First-principles data

Formula & Space group & Case & Method & Remark & CBM effective mass [mₑ] \\
\hline
orthorhombic ordered PbS$_{0.25}$Se$_{0.75}$ & Cmmm & - & DFT-r2SCAN & doubtful & 0.16 \\
trigonal SrPb$_2$Te$_3$ & P-3m1 & - & WC & - & 0.16 \\
rhombohedral Zn$_2$SnGeO$_6$ & R3 & - & DFT-r2SCAN & - & 0.23 \\
ilmenite-type ZnSnO$_3$ & - & uniaxial ε_[0001] = -3%, ε$_⊥$ = 0 & mBJ & - & 0.31 \\
tetragonal InAlB$_2$N$_4$ & I-42m & - & DFT-r2SCAN & - & 0.34 \\
trigonal SrAlGeH & P3m1 & +2% (10-10) biaxial strain & rev-vdW-DF2 & - & 0.21 \\
monoclinic C$_4$H$_9$N$_5$ & C2/c & -1.5% (001) biaxial strain & optB88-vdW & - & 5.59 \\
orthorhombic CrFCl$_2$ & Immm & +1% (001) biaxial strain & vdW-DF-C09 & doubtful & 0.94 \\